crystal	space group	case	method	result
Mo2AlN	P-6m2	-	PBEsol	calculated VBM–CBM gap 0.00 eV
Ti6GeSb	Amm2	(1+1) SL	r2SCAN	formation energy per atom -0.41 eV/atom
AgCuCoSn	Pmmm	-	HISS	near-Fermi-level density of states (DOS, window half-width ≈ 0.4 eV) 0.350 states/eV per atom
LaCoGeP	P4/nmm	-	r2SCAN	formation energy per atom -0.83 eV/atom
PdAuSn8	P2/c	(2+2) SL	PBEsol	calculated VBM–CBM gap 0.00 eV
Mo2RuPtSi2	P21/c	(2+2) SL	PBEsol	formation energy per atom -0.50 eV/atom
HfNiCuAl	P-3m1	-	r2SCAN	near-Fermi-level density of states (DOS, window half-width ≈ 0.4 eV) 0.427 states/eV per atom
SnGeS4	P2221	(2+2) SL	r2SCAN	bulk modulus 20 GPa